Calculated properties

Formula; Space group; Case; Method; Result
tricalcium tellurate; P-31c; (0001) surface plane; G0W0 from r²SCAN, with the vacuum from r²SCAN; "G0W0 ionization potential 7.05 eV; depth of the G0W0 quasiparticle conduction band edge below the vacuum level 0.96 eV"
Ti3NbC4; Pm-3m; (100) surface plane, slab: large; r²SCAN; adsorption energy of OH calculated with the r²SCAN functional -0.09 eV
GaHfSe3; R3m; -; r²SCAN+rVV10; formation enthalpy -1.20 eV atom⁻¹
MoGaAl; Cmcm; (010) surface plane; r²SCAN; r2SCAN E_ads(H2, molecular) -0.66 eV
HfTi3O8; P-1; -; r²SCAN+rVV10; volume per atom 12.5 A^3/atom
Ni3V2O8; R-3m; -; HSE06; net spin moment 0.00 μB/atom
Na3Sr2TaO6; Fddd; -; r²SCAN; "G 40 GPa; elastic modulus (E) 101 GPa"
Al2BN3; Cmc21; -; r²SCAN; r2SCAN-calculated ε_inf 4.41
Ba3MgSn3; Pmmn; (001) surface plane; r²SCAN; workfunction 1.74 eV
VO2F; Cc; -; r²SCAN; volume per atom 12.2 A^3/atom
Y4Al4O11; P1; -; r²SCAN; bulk modulus K 186 GPa
La3Mg3Ni2Ga; P-62m; (21-31) surface, no spin; PBEsol; E_surf 1.04 J/m2
Ba4Zn4Ge19; I-42m; -; r²SCAN; formation enthalpy -0.30 eV atom⁻¹
Cu2ZnSnSeS3; P1; -; r²SCAN; net spin moment 0.00 μB/atom
AlSeBr7; Pc; -; the Bethe-Salpeter equation (on r²SCAN's bands); "E_b^BSE (lowest singlet exciton) 1.005 eV; splitting between the lowest singlet and the lowest bright exciton 76 meV; offset above S_1 of the lowest singlet exciton that is not optically dark 0.000 meV; total oscillator strength of the first bright excitonic transition 0.19 per nm³; oscillator strength f of the lowest-energy bright exciton, maximized over light polarization 0.6 per nm³; E(S_1) − E(T_1) 409.6 meV"
Eu3GaO; Imma; (010) surface; r²SCAN; workfunction 2.76 eV
RbSr3AsI4; P21/m; iodine-site tellurium; the study of a defect (r²SCAN, against HSE06's band edges, with one trapped carrier's self-interaction removed); energy of formation of the defect with the Fermi energy at the gap centre, in the growth limit that favours it 0.37 eV
Au8GeAs15; P1; (100) surface plane, slab: large; the study of adsorption in BEEF-vdW (on RPBE's structures); "σ(E_ads) of COOH from the BEEF-vdW ensemble 0.20 eV; σ(E_ads) of HCOO from the BEEF-vdW ensemble 0.24 eV; BEEF-vdW ensemble standard deviation of E_ads(COOH) − E_ads(HCOO) 0.10 eV"
NaLiMgSiTe4; P21/c; -; HSE06; formation enthalpy -0.73 eV atom⁻¹
Ba4Zr3TiO12; Im-3m; -; r²SCAN+rVV10; volume per atom 14.2 A^3/atom
GeSi2P4; I4/m; -; HSE06; calculated energy band gap 1.79 eV
TaMnCo2; Fm-3m; dilute solid solution of copper; r²SCAN; "solution energy of Cu 0.39 eV; solution energy of Cu referenced to its chemical potential at saturation 0.39 eV; Cu-induced volume change per dopant atom -3.7 Å3; heat of solution at saturation minus that from the element 0.00 eV"
holmium oxide fluoride; Pnma; (001) surface plane; r²SCAN; E_surf 1.14 J/m2
CuAlSi2N4; I-4; -; r²SCAN; r2SCAN-calculated ε_inf 5.20
NbVO5; Pnma; -; r²SCAN; "G 31 GPa; elastic modulus (E) 79 GPa"
NbGaGe; Cmcm; -; r²SCAN; "E_coh per atom 4.72 eV atom⁻¹; total DOS at the Fermi energy 0.23 per eV per atom"
Pt3Ga2Si4; Pmmn; (031) surface plane; r²SCAN; workfunction 4.85 eV
CsWS3; Immm; neutral W vacancy; r²SCAN+rVV10; change in total supercell magnetisation on introducing a vacancy 0.00 Bohr magnetons
Rh2MnAl; Fm-3m; -; r²SCAN; calculated energy band gap 0.00 eV
Cu3In3SnBi2; P3m1; -; r²SCAN; volume per atom 23.1 A^3/atom
Lu2Ru2Sn; C2/c; -; r²SCAN; formation enthalpy -0.52 eV atom⁻¹
Fe4Pt3Au; I4/mmm; (112) surface plane; r²SCAN; workfunction 4.79 eV